Relaxed structures from a DFT study of the aqueous equilibrium [Au(C3H4N2)(H2O)]⁺ + C3H4N2 ⇌ [Au(C3H4N2)2]⁺ + H2O; ligand, in any protonation state: imidazole

They can include metastable forms and fragments. Learned potentials proposed many of the starting structures.

A dissolved species (1 Au, 6 C, 8 H and 4 N atoms, charge +1, singlet), relaxed in B3LYP-D4 in a continuum of water:
19
pbc="F F F"
Au -0.009 -0.003 -0.004
C 1.404 1.238 -3.772
C 1.011 1.479 -2.482
N 0.652 0.272 -1.903
C 0.823 -0.677 -2.823
N 1.276 -0.12 -3.959
H 1.755 1.901 -4.558
H 0.961 2.417 -1.935
H 0.632 -1.74 -2.694
C 0.133 -0.5 3.015
C -0.686 -0.63 4.106
N -1.971 -0.478 3.634
C -1.928 -0.265 2.308
N -0.659 -0.273 1.9
H 1.216 -0.552 2.95
H -0.471 -0.812 5.155
H -2.804 -0.112 1.682
H 1.489 -0.63 -4.815
H -2.823 -0.516 4.193

A dissolved species with 12 outer waters (1 Au, 6 C, 32 H, 4 N and 12 O atoms, charge +1, singlet), relaxed in B3LYP-D4 in a continuum of water:
55
pbc="F F F"
Au 1.991 0.871 1.037
C 3.787 -0.656 -2.465
C 3.78 -0.451 -1.108
N 2.651 0.285 -0.789
C 1.993 0.512 -1.928
N 2.658 -0.041 -2.953
H 4.489 -1.176 -3.111
H 4.49 -0.772 -0.352
H 1.058 1.056 -2.03
C 1.807 1.462 4.063
C 0.864 1.838 4.987
N -0.303 2.04 4.287
C -0.072 1.793 2.99
N 1.204 1.437 2.817
H 2.855 1.212 4.2
H 0.927 1.975 6.063
H -0.826 1.865 2.211
H 2.331 0.011 -3.934
H -1.242 2.288 4.663
O -0.411 -1.703 -4.302
H 0.181 -1.075 -4.769
H 0.19 -2.262 -3.755
O -3.73 0.504 3.161
H -3.783 0.804 2.224
H -2.99 -0.141 3.135
O 1.214 0.343 -5.333
H 1.455 0.566 -6.245
H 0.659 1.094 -4.995
O -0.895 -3.724 1.601
H -0.399 -4.251 2.247
H -1.167 -2.908 2.085
O -1.543 -1.215 2.621
H -1.382 -0.768 1.76
H -0.791 -0.956 3.178
O -1.102 -0.163 -0.007
H -0.489 0.574 0.155
H -0.506 -0.944 -0.156
O -1.729 0.197 -2.791
H -1.276 -0.55 -3.255
H -1.521 0.082 -1.84
O -0.4 2.175 -4.12
H -0.891 1.523 -3.554
H 0.114 2.713 -3.498
O 0.544 -2.324 -0.225
H 1.352 -2.023 0.219
H 0.099 -2.93 0.423
O -2.987 2.42 4.954
H -3.312 1.766 4.279
H -3.369 3.27 4.691
O -3.644 1.052 0.421
H -3.498 1.975 0.163
H -2.803 0.597 0.207
O 1.219 -3.274 -2.706
H 2.148 -3.027 -2.832
H 1 -2.966 -1.792

A dissolved species (1 Au, 3 C, 6 H, 2 N and 1 O atoms, charge +1, singlet), relaxed in B3LYP-D4 in a continuum of water:
13
pbc="F F F"
Au -0.586 1.343 -1.075
C 1.046 -1.144 1.869
C 0.755 0.088 1.348
N 0.092 -0.099 0.145
C -0.017 -1.413 -0.057
N 0.552 -2.063 0.971
H 1.551 -1.441 2.784
H 0.97 1.078 1.74
H -0.486 -1.897 -0.909
O -1.261 2.885 -2.311
H 0.605 -3.077 1.061
H -0.989 2.773 -3.24
H -2.232 2.967 -2.326

A dissolved species (1 Au, 3 C, 6 H, 2 N and 1 O atoms, charge +1, singlet), relaxed in B3LYP-D4 in a continuum of water:
13
pbc="F F F"
Au -1.076 -0.215 1.449
C 1.363 -0.523 -1.939
C 0.555 -1.061 -0.972
N 0.132 -0.033 -0.143
C 0.671 1.1 -0.598
N 1.418 0.828 -1.68
H 1.893 -0.977 -2.772
H 0.25 -2.091 -0.813
H 0.539 2.092 -0.173
O -2.325 -0.467 3.104
H 1.94 1.52 -2.216
H -3.262 -0.29 2.903
H -2.097 0.117 3.849

A dissolved species with 12 outer waters (1 Au, 3 C, 30 H, 2 N and 13 O atoms, charge +1, singlet), relaxed in B3LYP-D4 in a continuum of water:
49
pbc="F F F"
Au -0.258 -2.573 0.033
C 2.268 -4.396 -2.773
C 1.232 -4.427 -1.875
N 1.086 -3.155 -1.345
C 2.013 -2.378 -1.913
N 2.738 -3.103 -2.778
H 2.702 -5.172 -3.397
H 0.593 -5.252 -1.575
H 2.165 -1.32 -1.717
O -1.621 -1.997 1.459
H 3.526 -2.739 -3.35
H -2.406 -1.481 1.081
H -1.199 -1.358 2.115
O -2.896 1.103 -1.424
H -1.916 0.959 -1.468
H -3.241 0.854 -2.295
O -3.149 1.009 2.993
H -2.299 0.559 3.217
H -3.689 0.981 3.797
O 2.376 3.02 0.274
H 1.619 2.586 0.743
H 3.17 2.734 0.753
O -0.246 0.658 -1.222
H -0.088 -0.3 -1.2
H 0.543 1.056 -1.677
O -1.985 3.296 1.87
H -2.499 2.583 2.309
H -2.465 3.473 1.027
O -3.646 -0.516 0.706
H -3.61 0.079 1.489
H -3.414 0.053 -0.066
O 2.003 1.824 -2.169
H 1.88 2.515 -2.837
H 2.221 2.305 -1.332
O 0.178 1.729 1.299
H -0.573 2.356 1.467
H -0.031 1.305 0.433
O -0.673 -0.165 3.072
H -0.041 -0.378 3.8
H -0.239 0.505 2.484
O -3.33 3.662 -0.528
H -3.186 2.773 -0.937
H -2.887 4.287 -1.121
O 1.008 -0.841 5.14
H 1.844 -1.233 4.839
H 1.278 -0.079 5.676
O 4.892 -2.164 -4.332
H 5.603 -1.78 -3.795
H 4.647 -1.458 -4.951

A dissolved species with 12 outer waters (3 C, 28 H, 2 N and 12 O atoms, singlet), relaxed in B3LYP-D4 in a continuum of water:
45
pbc="F F F"
C -1.287 1.627 0.84
C -2.548 1.936 0.384
N -3.129 0.733 0.051
C -2.231 -0.243 0.297
N -1.1 0.26 0.778
H -0.508 2.295 1.202
H -3.072 2.882 0.272
H -2.429 -1.296 0.101
H -4.048 0.596 -0.405
O 3.135 0.577 1.627
H 2.79 1.45 1.923
H 3.209 0.629 0.648
O -3.4 -0.25 -3.457
H -2.591 0.278 -3.232
H -3.585 -0.044 -4.386
O 0.893 -0.84 2.328
H 1.723 -0.387 2.03
H 0.182 -0.497 1.714
O -1.165 1.208 -2.812
H -0.48 0.647 -2.371
H -1.411 1.86 -2.137
O 4.151 -2.118 -1.397
H 3.244 -2.522 -1.338
H 4.495 -2.386 -2.262
O 0.373 1.133 4.203
H 0.507 0.355 3.607
H -0.573 1.334 4.139
O -5.376 0.293 -1.64
H -5.878 -0.522 -1.488
H -4.729 0.07 -2.355
O 0.654 -0.358 -1.445
H 0.217 -0.192 -0.582
H 1.555 0.037 -1.367
O 1.583 -2.99 -1.161
H 1.446 -3.19 -0.203
H 1.167 -2.107 -1.29
O 3.272 0.437 -1.147
H 3.701 -0.444 -1.313
H 3.734 1.076 -1.711
O 1.962 2.857 2.742
H 1.33 2.323 3.283
H 1.406 3.339 2.112
O 1.26 -3.426 1.554
H 0.456 -3.917 1.782
H 1.099 -2.502 1.882

A dissolved species (1 Au, 6 C, 8 H and 4 N atoms, charge +1, singlet), relaxed in B3LYP-D4 in a continuum of water:
19
pbc="F F F"
Au 0.006 0 0.005
C -0.732 -4.139 0.248
C -1.142 -2.833 0.199
N -0.017 -2.027 0.112
C 1.048 -2.828 0.109
N 0.643 -4.107 0.19
H -1.288 -5.07 0.318
H -2.146 -2.419 0.219
H 2.088 -2.516 0.05
C 0.066 2.786 -1.268
C 0.06 4.11 -0.915
N 0.011 4.135 0.46
C -0.011 2.873 0.921
N 0.021 2.027 -0.109
H 0.099 2.33 -2.253
H 0.085 5.018 -1.512
H -0.05 2.604 1.974
H 1.262 -4.917 0.205
H -0.004 4.971 1.045

A dissolved species (1 Au, 6 C, 8 H and 4 N atoms, charge +1, singlet), relaxed in B3LYP-D4 in a continuum of water:
19
pbc="F F F"
Au -0.011 -0.003 0.002
C 1.115 -3.624 -1.828
C 1.162 -2.261 -1.7
N 0.327 -1.893 -0.657
C -0.212 -3.008 -0.165
N 0.247 -4.066 -0.855
H 1.613 -4.305 -2.513
H 1.725 -1.529 -2.272
H -0.914 -3.073 0.663
C 0 4.013 1.271
C 0.62 2.885 0.804
N -0.335 1.892 0.656
C -1.507 2.408 1.026
N -1.331 3.686 1.402
H 0.381 5 1.518
H 1.667 2.716 0.566
H -2.464 1.892 1.031
H -0.011 -5.036 -0.678
H -2.072 4.306 1.729

A dissolved species with 12 outer waters (1 Au, 6 C, 32 H, 4 N and 12 O atoms, charge +1, singlet), relaxed in B3LYP-D4 in a continuum of water:
55
pbc="F F F"
Au -0.119 2.025 -1.82
C -1.223 -1.247 -4.236
C -1.171 0.099 -3.977
N -0.452 0.287 -2.809
C -0.08 -0.921 -2.376
N -0.532 -1.862 -3.218
H -1.686 -1.807 -5.044
H -1.591 0.932 -4.534
H 0.492 -1.128 -1.477
C 0.292 5.843 -0.063
C 0.199 5.033 -1.168
N 0.167 3.717 -0.739
C 0.245 3.736 0.594
N 0.32 5.003 1.027
H 0.338 6.924 0.035
H 0.15 5.297 -2.221
H 0.244 2.869 1.246
H -0.383 -2.882 -3.074
H 0.322 5.241 2.034
O -0.792 -3.543 0.122
H -0.625 -3.901 -0.779
H -1.425 -2.794 0.01
O 1.28 0.188 0.874
H 1.435 -0.783 0.735
H 1.568 0.625 0.058
O 2.649 -3.742 -1.686
H 3.009 -3.079 -2.295
H 2.378 -3.234 -0.884
O 0.067 -4.431 -2.379
H 1.032 -4.306 -2.214
H -0.048 -5.317 -2.792
O 2.104 1.265 3.254
H 2.727 1.989 3.091
H 1.914 0.882 2.363
O -0.062 4.898 3.807
H 0.659 5.01 4.445
H -0.236 3.925 3.788
O -1.366 0.728 1.366
H -1.62 1.448 0.768
H -0.419 0.545 1.142
O -0.272 -6.927 -3.533
H -0.764 -6.898 -4.369
H -0.787 -7.527 -2.97
O 1.624 -2.481 0.563
H 1.996 -2.86 1.373
H 0.71 -2.881 0.473
O -2.541 -1.399 -0.023
H -2.143 -0.647 0.476
H -2.627 -1.073 -0.932
O -0.454 2.142 3.722
H 0.486 1.847 3.621
H -0.91 1.726 2.958
O -1.503 1.397 6.164
H -1.125 1.616 5.279
H -1.447 0.432 6.224
